Calculations on Al6Cu3Pt (space group P3m1, #156) with r2SCAN yield a formation enthalpy of -0.43 eV per atom.

With PBEsol, we obtain for NiMn4Ta5 (space group P4/mmm, #123) (under biaxial strain of +2% in the (001) plane) a density of states N(E) averaged over approximately EF ± 0.2 eV of 0.617 states/eV per atom, a strain energy per atom of 12.56 meV atom⁻¹ and an average in-plane stress (tensile positive) of 7.192 GPa.

Calculations on Sn2Ru3Nb2 (space group R3m, #160) with WC (remark: doubtful: it includes the strain energy of another functional's geometry) yield a formation enthalpy of -0.28 eV per atom.

With PBEsol, we obtain for Sc5SiSe4S (space group C2/m, #12) (under biaxial strain of -1% in the (001) plane) a density of states N(E) averaged over approximately EF ± 0.4 eV of 0.229 states/eV per atom, a strain energy per atom of 2.383 meV atom⁻¹ and an average in-plane stress (tensile positive) of -1.798 GPa.

Calculations on Sn5Ge3O8 (space group P4mm) (+1.5% biaxial strain in the (001) plane) with rev-vdW-DF2 yield a computed band-gap energy of 0.63 eV.

Calculations on AlAgS2 (space group Ama2, #40) with PBEsol yield a formation enthalpy of -0.67 eV per atom.

Calculations on HgZn2Cd2STe4 (space group P1) (P1 order with 50% unlike pairs) with WC (remark: doubtful: it includes the strain energy of another functional's geometry) yield a formation enthalpy of -0.32 eV per atom.

With r2SCAN, we obtain for LaMn2Si2N (space group Cmmm) a density of states N(E) averaged over approximately EF ± 0.4 eV of 0.452 states/eV per atom and a largest atomic spin magnetic moment of 2.664 μB.

Calculations on Ba2GeS3 (space group C2/c, #15) with r2SCAN yield a median energy of optical transitions of 4.920 eV.

With rSCAN, we obtain for TaNb2VSi4 (space group Pmmm, #47) (at 12 GPa) a density of states N(E) averaged over approximately EF ± 0.2 eV of 0.521 states/eV per atom.

Calculations on AlCr2LuO6 (space group R3, #146) with TASK yield a computed band-gap energy of 1.81 eV.

Calculations on W5Ti4Ta (space group P4/mmm, #123) with optPBE-vdW yield a formation enthalpy of 0.04 eV per atom.

Calculations on AlKSe2 (space group I-42d, #122) with r2SCAN yield a V/N of 28.7 Å³ per atom.

With LDA, we obtain for PbSi2 (space group P3m1) a density of states N(E) averaged over approximately EF ± 0.4 eV of 0.143 states/eV per atom.

With SevenNet-0 (machine-learned potential), we obtain for MoPbF6 (space group R-3m, #166) a V/N of 14.6 Å³ per atom.

Calculations on AlYCO (space group P63mc, #186) with PBEsol yield a harmonic average of the effective mass of holes over crystal directions of 0.635 m₀ and a median energy of optical transitions of 5.159 eV.

With PET-OMat-S (machine-learned potential), we obtain for Y2Pt10Al3Ga (space group Amm2) a formation enthalpy of -1.01 eV per atom.

Calculations on PbMg5S6 (space group P3m1) with PBEsol yield a mass density of 2.986 g/cc, an average nearest-neighbor distance of 2.475 Å, a unit-cell edge length a of 4.029 Å, a unit cell dimension c of 20.61 Å and an average distance from the Mg site to its 4 nearest neighbors of 2.454 Å.

With r2SCAN+rVV10, we obtain for Mg2PbCuO4 (space group Pmm2, #25) (at the lattice parameters of CdPbMg2O4) a magnetization M of 0.12 μB per atom.

Calculations on Al5Co (space group P4/mmm, #123) with LDA yield a V/N of 14.3 Å³ per atom.

Calculations on Ag2SrBaPSb (space group Imm2, #44) with PBEsol yield a density of states N(E) averaged over approximately EF ± 0.4 eV of 0.203 states/eV per atom.

With rev-vdW-DF2, we obtain for anorpiment (As2S3) (space group P-1) (at 2 GPa) a harmonic average of the effective mass of holes over crystal directions of 1.061 m₀ and a median energy of optical transitions of 4.217 eV.

With MACE-MPA-0 (machine-learned potential), we obtain for In2CuVS4 (space group Amm2) (remark: doubtful: it relaxed to a cell whose proportions differ from the given one's by over 8%) an arithmetic mean of the Voigt and Reuss shear moduli of 6.85 GPa, a polycrystalline Young's modulus (Hill) of 19.61 GPa, a Poisson's ratio (Hill) of 0.431, an isotropic aggregate VP of 3.639 km/s, an aggregate shear-wave velocity VS of 1.268 km/s and an elastic Debye temperature θD of 150.9 K.

Calculations on Sb2Ga2S3Te3 (space group R3m, #160) with r2SCAN+rVV10 yield a V/N of 25.5 Å³ per atom.

With B3LYP, we obtain for GaMnInBr6 (space group P312, #149) a largest atomic spin magnetic moment of 4.485 μB.

Calculations on MnCrAs (space group P4/nmm, #129) with vdW-DF2 (remark: doubtful) yield a magnetization M of 0.51 μB per atom.

Calculations on MgPt2Al (space group P4/mmm) with PET-OMAD-S (machine-learned potential) (remark: without LO-TO splitting) yield a maximum zone-center phonon frequency (no LO-TO splitting) of 342 cm⁻¹.

Calculations on HfZrVSe6 (space group R3) (on the lattice of HfZrTaSe6) with rev-vdW-DF2 yield a density of states N(E) averaged over approximately EF ± 0.2 eV of 0.537 states/eV per atom, a DOS spin polarization near EF of 79.26 % and a largest atomic spin magnetic moment of 1.234 μB.

With vdW-DF3-opt1, we obtain for ZrS (space group P4/nmm, #129) (uniaxially strained by +1% along [100]) a density of states N(E) averaged over approximately EF ± 0.2 eV of 0.679 states/eV per atom, a Fermi-surface average of vF of 4.856 10⁵ m/s, a strain energy per atom of 0.411 meV atom⁻¹ and a σ_uniaxial (tensile > 0) of 0.839 GPa.

With LDA, we obtain for Ga3Mg (space group Pm-3m, #221) (remark: without LO-TO splitting) a maximum zone-center phonon frequency (no LO-TO splitting) of 231 cm⁻¹.

Calculations on CuMo6Ti5 (space group Immm, #71) with EAM (force field) yield an arithmetic mean of the Voigt and Reuss shear moduli of 84.90 GPa, a polycrystalline Young's modulus (Hill) of 218.7 GPa, a Poisson's ratio (Hill) of 0.288, an isotropic aggregate VP of 6.136 km/s, an aggregate shear-wave velocity VS of 3.347 km/s and an elastic Debye temperature θD of 440.7 K.

Calculations on Zn2SrTl2S4 (space group C2/m, #12) with r2SCAN yield a minimum optical phonon frequency ω_min at the Γ point (imaginary modes negative) of 18.53 cm⁻¹.